{"formula": "GaAl2P3", "sg": "Imm2", "case": "(100) surface, 5.8 Å film", "xc": "WC", "remark": "doubtful: it includes the strain energy of another functional's geometry", "surface energy [J/m^2]": 1.0}
{"formula": "hexagonal TiSe (titanium monoselenide)", "sg": "P63/mmc", "case": "(10-10) surface, film 5.8 angstroms in thickness", "xc": "SevenNet-l3i5 (machine-learned potential)", "surface energy [J/m^2]": 0.4}
{"formula": "ZrNbCN", "sg": "P3m1", "case": "(11-20) surface, 6.2 Å film", "xc": "DFT-PBEsol", "density of electronic states g(E) within roughly 0.2 eV on either side of the Fermi level [states/eV per atom]": 0.526}
{"formula": "rock-salt zirconium mononitride", "case": "fluorine substituting for nitrogen, site fraction 1/16", "xc": "RPBE", "density of electronic states g(E) within roughly 0.4 eV on either side of the Fermi level [states/eV per atom]": 0.326}